First-principles data

compound  system  theory  remark  thermochemical onset at 0 K [eV]
F-atom loss on electron ionization of gaseous SbF₄ (products: SbF₃⁺ + F + 2 e⁻)  -  ωB97M-V//ωB97X-D3(BJ)  not checked against measurements  13.63
the gas-phase dissociative electron attachment e⁻ + NbOCl3 → NbCl3⁻ + O  -  B2GP-PLYP-D3(BJ)//ωB97X-D3(BJ)  not checked against measurements  5.71
the gas-phase dissociative ionization e⁻ + MoSF2 → MoSF + F⁺ + 2 e⁻  -  PBE0-D3(BJ)//ωB97X-D3(BJ)  not checked against measurements  22.64
the gas-phase dissociative ionization e⁻ + PtBr2(CO)2 → PtBr(CO)2 + Br⁺ + 2 e⁻  -  r2SCAN-D4//ωB97X-D3(BJ)  not checked against measurements  14.70
the gas-phase dissociative electron attachment e⁻ + GeHI3 → GeI3⁻ + H  -  CCSD(T)//ωB97X-D3(BJ)  not checked against measurements  -0.76
gas-phase electron-impact dissociative ionization C₂F + e⁻ → F⁺ + C2 + 2e⁻  parent molecule: fluoroethynyl radical  PBE0-D3(BJ)//ωB97X-D3(BJ)  not checked against measurements  22.43
the gas-phase dissociative ionization e⁻ + AcOnBu → CH3C(O)OCH2⁺ + nPr + 2 e⁻  parent molecule: butyl acetate  B2GP-PLYP-D3(BJ)//ωB97X-D3(BJ)  this method's mean absolute error is over its lab check's limit  10.78
gas-phase ion-pair formation e⁻ + TeH(NMe2) → TeH⁻ + NMe2⁺ + e⁻  -  PBE0-D3(BJ)//ωB97X-D3(BJ)  not checked against measurements; a ground state's spin is unsure; the ion is taken intact, though it has a lower isomer  8.28
gas-phase dissociative ionization e⁻ + MeCpH → MeCp + H⁺ + 2 e⁻  parent molecule: 1-methylcyclopentadiene  r2SCAN-D4//ωB97X-D3(BJ)  -  16.80
gas-phase ion-pair formation e⁻ + SnH(NMe2)2 → SnH(NMe2)⁺ + NMe2⁻ + e⁻  -  ωB97M-V//ωB97X-D3(BJ)  not checked against measurements  8.22
the gas-phase dissociative ionization e⁻ + Mo(Me-amd) → Mo⁺ + Me-amd + 2 e⁻  Me-amd: N,N'-dimethylacetamidinato  PBE0-D3(BJ)//ωB97X-D3(BJ)  not checked against measurements  9.75
I-atom loss on electron ionization of gaseous GeBr₂I (products: GeBr₂⁺ + I + 2 e⁻)  -  PBE0-D3(BJ)//ωB97X-D3(BJ)  not checked against measurements  10.58
gas-phase ion-pair formation e⁻ + TiCpCl → TiCl⁺ + Cp⁻ + e⁻  -  CCSD(T)//ωB97X-D3(BJ)  not checked against measurements  10.07
Bi⁺ + F⁻ ion-pair channel in gas-phase electron–BiF collisions  -  CCSD(T)//ωB97X-D3(BJ)  not checked against measurements; an atom's spin-orbit lowering may be too small  7.82
gas-phase dissociative ionization e⁻ + Mo(PhEt)(CO) → Mo(CO)⁺ + PhEt + 2 e⁻  PhEt: ethylbenzene  B2GP-PLYP-D3(BJ)//ωB97X-D3(BJ)  not checked against measurements  9.61
reaction IrO(OH)(g) + e⁻ → IrO⁻(g) + OH(g)  -  PBE0-D3(BJ)//ωB97X-D3(BJ)  not checked against measurements  2.34